Calculated properties

Mo3SnTe8, two-dimensional crystal
functional: vdW-DF-C09
ΔEf: -0.04 eV per atom

PtCuSn2 (#164)
functional: PET-OMAD-S (machine-learned potential)
ΔEf: -0.35 eV per atom

Ni7Si4 (#187)
functional: rSCAN
ΔEf: -0.45 eV per atom

TaNb2V3N6 (Pm)
functional: PET-OMat-S (machine-learned potential)
ΔEf: -1.15 eV per atom

hexagonal tungsten(VI) oxide (#191)
functional: PBEsol
ΔEf: -2.14 eV per atom
expt.: WO3 (monoclinic, P21/c): formation enthalpy -842.7 kJ/mol (298 K)

MoWN2 (P-3m1)
functional: PBE
ΔEf: -0.29 eV per atom

Pb2Si4C3Ge3 (#156)
functional: rev-vdW-DF2
ΔEf: 0.45 eV per atom

Ba3ZrSn2O9 (#164)
functional: PBE
remark: doubtful: it includes the strain energy of another functional's geometry
ΔEf: -2.47 eV per atom

CoZnO2 (P1)
functional: r2SCAN+rVV10
remark: doubtful: it includes the strain energy of another functional's geometry
ΔEf: -1.37 eV per atom

Zr3Co3Ge2Si (#174)
functional: SevenNet-0 (machine-learned potential)
ΔEf: -0.72 eV per atom

RbKSb2O6 (#123)
functional: PBE
ΔEf: -1.30 eV per atom

RuCo3GeSi3 (#146)
functional: MACE-MPA-0 (machine-learned potential)
ΔEf: -0.51 eV per atom